When the point defect v_Al[0] (next to 8 Al and 2 Fe) in LaFeAl11 in P-1 (supercell size: 26 atoms) is calculated with HSE06, the DOS near EF (about ±0.4 eV) is 0.366 states/eV per atom.
When the point defect Te_P (site 2 of 4) in Ga3Al4P4As3 in R3m (1/12 substitution) is calculated with r2SCAN, the ΔE_sub is 1.57 eV.
We ran LDA on the point defect Au_Ag in CaAg2Zn2 in I4/mmm (1/10 substitution) and found that its DOS near EF (about ±0.4 eV) is 0.438 states/eV per atom.
We ran PBEsol on In2GaAlPAs3 in Fmm2 and found that its CBM effective mass is 0.04 m_0.
When Zn2PAt in I-42d is calculated with PET-MAD-S 1.6 (machine-learned potential), the E_f is -0.47 eV/atom.
We ran r²SCAN+D3(BJ)-ATM on a (100)-oriented surface of BaCuGa3 in I4mm (6.6 Å thick layer) and found that its DOS near EF (about ±0.2 eV) is 0.589 states/eV per atom.
We ran vdW-DF3-opt2 on a (100)-oriented surface of Sc5SnBi4 in I4/m (9.4 Å thick layer) and found that its DOS near EF (about ±0.2 eV) is 0.505 states/eV per atom.
When the point defect v_N[0] (site 2 of 6) in ordered Ga0.5Al0.5N in Cm (supercell size: 36 atoms) is calculated with r2SCAN, the cell spin magnetic moment is 0.999 Bohr magnetons and the maximum site-projected spin moment is 0.172 Bohr magnetons.
We ran SevenNet-l3i5 (machine-learned potential) on La3BiSe2 in P-3m1 and found that its Voigt–Reuss–Hill shear modulus is 25.23 GPa, its polycrystalline Young's modulus (Hill) is 66.57 GPa, its single-crystal elastic constant C11 is 92.41 GPa, its single-crystal elastic constant C12 is 36.99 GPa, its single-crystal elastic constant C13 is 53.64 GPa and its single-crystal elastic constant C33 is 80.19 GPa.
When Ba5Ca in P-62m is calculated with HISS, the DOS near EF (about ±0.4 eV) is 1.469 states/eV per atom, the Voigt–Reuss–Hill shear modulus is 4.65 GPa, the polycrystalline Young's modulus (Hill) is 11.79 GPa, the single-crystal elastic constant C11 is 14.64 GPa, the single-crystal elastic constant C12 is 8.52 GPa and the single-crystal elastic constant C13 is 1.49 GPa.
When the point defect Sb_S (site 1 of 3) in In5Ga3Se5S3 in P3m1 (1/9 substitution) is calculated with r²SCAN+D3(BJ)-ATM, the ΔE_sub is 1.65 eV.
When a (001)-oriented surface of Cu7GaAl4 in P-1 (6.3 Å thick layer) is calculated with HSE06 (remark: doubtful), the DOS near EF (about ±0.2 eV) is 0.294 states/eV per atom.
We ran HSE06 on a (100)-oriented surface of SrAg2GaSi in I4mm (6.7 Å thick layer) and found that its calculated electronic band gap is 0.00 eV.
We ran HSE06+D3(BJ) on Ag2RhBr6 in P-31m and found that its DOS near EF (about ±0.4 eV) is 0.714 states/eV per atom.
When the point defect Cu_Zr[0] (16-fold site) in ZrCu3 in C2/m (supercell size: 36 atoms) is calculated with HSE06, the DOS near EF (about ±0.4 eV) is 0.610 states/eV per atom.
We ran HSE06 on a (100)-oriented surface of Sr2CuGe2O7 in P-421m (12.4 Å thick layer) and found that its CBM depth below vacuum is 2.64 eV.